Computed values

ordered Ta1.5Nb0.5O5 [Cm, monoclinic], biaxially strained by +1.5% in the (100) plane by DFT (PBEsol) (remark: doubtful) → electron band mass 0.46 m_0
ScNbO4 [Cmmm, orthorhombic] by DFT (PBE) → electron band mass 0.86 m_0
LaYAl2O6 [I-42m, tetragonal], +1.6% [100] uniaxial strain by DFT (PBE) → electron band mass 0.66 m_0
W3MoSe6Te2 [P3m1], -0.75% biaxial strain in the (0001) plane by GLLB-SC → electron band mass 0.52 m_0
matlockite (PbFCl) [P4/nmm], +3% biaxial strain in the (001) plane, other dimensions held by DFT (PBE) → electron band mass 0.49 m_0
ordered Hf0.25Ti0.75O2 [Cmmm, orthorhombic], biaxially strained by +1.5% in the (010) plane by DFT (PBE) (remark: doubtful) → electron band mass 1.12 m_0
ordered Sn0.5Ge0.5Bi2S4 [C2/m, monoclinic] by DFT-LDA → electron band mass 0.21 m_0
β-Si3N4 by GFN1-xTB (tight binding) → electron band mass 1.25 m_0 [experiment: Si3N4 (amorphous): electron mass = 0.5 m_e (film, approximate value)]
ScInO3 [R3c, rhombohedral] by RPBE → electron band mass 0.40 m_0
ordered Ge0.25Si0.75O2 [C2, monoclinic] by RPBE → electron band mass 0.86 m_0
Li4SiO4 [Cmcm] by r2SCAN+D3(BJ) → electron band mass 0.61 m_0
cubic K2SiF6, +1.6% [001] uniaxial strain by PBE+D3 → electron band mass 0.57 m_0
ordered CdSn0.5Si0.5O3 [R3, rhombohedral], biaxially strained by -1.2% in the (10-10) plane by AM05 → electron band mass 0.21 m_0
ordered In0.25Ga0.75P [Cm, monoclinic], biaxially strained by +1.2% in the (100) plane by DFT (PBEsol) → electron band mass 0.11 m_0
BeLa2Sb2S [P-6m2] by r2SCAN meta-GGA → electron band mass 0.58 m_0
ordered Hf0.5Ti0.5O2 [I-4m2, tetragonal], biaxially strained by -2.4% in the (001) plane by DFT (PBEsol) (remark: doubtful) → electron band mass 0.82 m_0
ordered Sn0.25Si0.75O2 [Pmmm, orthorhombic] by BLYP → electron band mass 0.39 m_0
YLuAl2O6 [P-3m1, trigonal], biaxially strained by +1.6% in the (10-10) plane by DFT (PBE) → electron band mass 0.38 m_0
RbAsF6 [R-3, rhombohedral] by DFT-LDA → electron band mass 0.96 m_0
Cu2ScGaO4 [P-3m1] by r2SCAN meta-GGA → electron band mass 0.50 m_0
K2MgF2Cl2 [I4/mmm] by DFT (PBEsol) → electron band mass 0.50 m_0
LiC [Immm, orthorhombic], biaxially strained by -2.25% in the (100) plane by DFT (PBE) → electron band mass 0.60 m_0
LaScTa2O8 [P2, monoclinic], using the YScTa2O8 cell parameters by DFT (PBE) → electron band mass 2.41 m_0
ordered In0.75Al0.25N [Cm, monoclinic], biaxially strained by -1.5% in the (001) plane by DFT (PBEsol) → electron band mass 0.08 m_0